Computed values

Crystal, Symmetry, System, Method, Remark, Result
CuScY(110) slab, #107, slab thickness = 14.1 Å, HSE06 hybrid DFT, doubtful: it includes the strain energy of another functional's geometry, surface energy 1.1 J/m²
Al2Rh3Fe(101) slab, #123, slab thickness = 8.4 Å, N12, doubtful: it includes the strain energy of another functional's geometry, surface energy 2.6 J/m²
ordered ZnS0.25Se0.5Te0.25(11-20) slab, #160, slab thickness = 8.0 Å, GGA-PBEsol, -, electron affinity 3.7 eV
H2InPO5(100) slab, #2, slab thickness = 10.4 Å, rMS-RPBEl, -, ionization energy 6.5 eV
Sc2PBi(11-20) slab, #166, slab thickness = 5.7 Å, r2SCAN meta-GGA, -, mean distance to the nearest neighbour 2.723 Å; distance between the film's outermost nuclei 4.714 Å; shortest distance between two atoms 2.607 Å
BiInSe3, Pnma, "(100) surface, 9.8 Å film", WC, -, calculated smallest direct gap 0.942 eV
Zr6CO, #155, "neutral C self-interstitial, 32-atom simulation cell", r2SCAN meta-GGA, -, density of states within about 0.4 eV of the Fermi level 0.756 states/eV per atom
Al2CuPt2Ru, #115, "neutral Al self-interstitial, 24-atom cell, chemical potentials of the pure elements", MACE-MPA-0 (machine-learned potential), doubtful: it relaxed to a cell whose proportions differ from the given one's by over 8%, formation energy -3.1 eV